First-principles data

[GFN1-xTB (tight binding)] ordered W0.5Mo0.5S0.5Se1.5 in No. 156, (0001)-plane biaxial strain: -1.5%: electron band mass = 1.06 m₀
[DFT-PBE] LuCrO3 in No. 167: largest on-site spin moment = 2.626 μB [expt.: LuCrO3 (orthorhombic perovskite, Pnma): ordered moment = 2.5 μB (for Cr, neutron diffraction)]
[DFT-PBEsol] α-quartz GeO2 in No. 152: formation energy per atom = -1.68 eV/atom [expt.: formation enthalpy = -1.917 eV/atom (hexagonal)]
[DFT-PBE] MnP-type NiSi in Pnma, +2% biaxial strain in the (001) plane: maximum distance from Si to its first-shell neighbors = 2.733 angstrom, ε_⊥ (normal to the (001) plane) = -2.097 %
[PET-MAD-S 1.6 (machine-learned potential)] ordered CuBr0.75Cl0.25 in No. 221: formation energy per atom = -0.30 eV/atom
[PET-OMat-S (machine-learned potential)] Ru8CuAl7 in No. 139, (001)-plane biaxial strain: +0.5%: energy relative to the unstrained structure = 0.562 meV per atom, mean in-plane stress (negative in compression) = 1.321 GPa
[GFN1-xTB (tight binding)] ordered W0.5Mo0.5S1.25Se0.75 in No. 156, (0001)-plane biaxial strain: +3%: cell volume per atom = 18.9 Å3/atom
[PBE+D3(BJ)] PdNiTe4 in No. 10: density of states N(E) averaged over approximately E_F ± 0.2 eV = 0.484 states/eV per atom